N on O's site with added H near the interface of amorphous HfO2 on amorphous In3GaZn2O8, 2.6 Å into the amorphous In3GaZn2O8 from interface 1 by r²SCAN (remark: one site in one model; includes a wider rearrangement of the stack; its depth differs with its charge; the passivant doesn't stay bonded at the defect; a nearby site is lower; a lower state of another sort isn't counted; not checked against measurements) → H binding energy relative to interstitial H 6.3 Å into a-In3GaZn2O8, positive if bound, EF at the VBM of a-In3GaZn2O8 -0.62 eV, Eb(H) referenced to H interstitial 6.3 Å inside a-In3GaZn2O8, bound > 0, EF = midgap of a-In3GaZn2O8 -0.21 eV